Calculated properties

| Formula | Space group | Case | Method | DOS within ~0.2 eV of E$_F$ [states/eV per atom] |
|---|---|---|---|---|
| CsMg$_2$Cu$_2$As$_3$ | Pmmm | at 1 GPa | DFT (PBEsol) | 0.437 |